Computed values

Task: estimate the MACE-MPA-0 (machine-learned potential) result for manganese cobalt copper nitride (MnCo₂CuN) (P4/mmm, No. 123).
Answer: wavenumber of the lowest-lying optical phonon at the Brillouin zone centre (negative if imaginary) 107.9 cm⁻¹

Task: estimate the r²SCAN+D3(BJ)-ATM result for cesium sodium lithium fluoride (CsNaLiF₃) (I4mm, No. 107) (remark: doubtful: the cell and its end members may not have kept one structure).
Answer: ΔH_mix relative to CsNa₂F₃ (Immm) and CsLi₂F₃ (Immm) 9.26 meV atom⁻¹

Q: What does Stillinger-Weber (force field) give for HgZn₄Se₂Te₃ (R3m, No. 160) ([11-20] axis strained uniaxially by +1.2%)?
A: The volume per atom is 27.0 Å³/atom.

Q: What does PBEsol+D3(BJ) give for LuSbBr₆ (C2, No. 5)?
A: The calculated band gap is 2.73 eV.

Q: What does MS-B86bl give for zirconium titanium carbide (ZrTi₅C₆) (P-3m1, No. 164)?
A: The near-Fermi-level density of states (DOS, window half-width ≈ 0.4 eV) is 0.147 states/eV per atom.

Q: What does SOGGA give for KRbLaYTe4 (P2/m) (+0.8% biaxial strain in the (001) plane)?
A: The wavenumber of the lowest-lying optical phonon at the Brillouin zone centre (negative if imaginary) is 44.42 cm⁻¹.

Q: What does hybrid DFT (HSE06) give for lutetium indium gold oxide (LuIn₂AuO₆) (P-1, No. 2)?
A: The volume per atom is 12.8 Å³/atom.

Task: estimate the r²SCAN+D3(BJ) result for IrOI2 (Immm).
Answer: ρ_calc 7.807 g cm⁻³, average distance from each atom to its closest neighbor 2.304 angstrom, cell length a 3.795 angstrom, lattice parameter b 3.999 angstrom, cell parameter along the c axis 12.95 angstrom and average nearest-neighbor distance at the 2-coordinate Ir site 1.897 angstrom